Calculated properties

compound  system  functional  remark  ground-state Bader charge of I [e]  q_Bader(I) with the core hole (hole charge included) [e]  extra electrons in the adsorbate's Bader volumes with the core hole relative to the ground state (overestimate of charge transfer)
bare NiSi(010), in the setting Pnma, whose b is the shortest axis  I atom (bonded to Si of the surface) of intact adsorbed SiH2I2, coverage 0.89 per nm²  r²SCAN on r²SCAN+rVV10 geometries  the thin slab distorts; the surface is metastable, as it has a lower form; partly dissociated, with a bond stretched by over 18%; at best metastable, as a reacted form is lower  -0.45  0.01  0.63
clean Cu(111) surface  I atom (bonded to Hf, and to Cu of the surface; one of 2 alike) of intact adsorbed HfI4, surface coverage 1.14 nm⁻²  r²SCAN on r²SCAN+rVV10 geometries  -  -0.48  0.00  0.73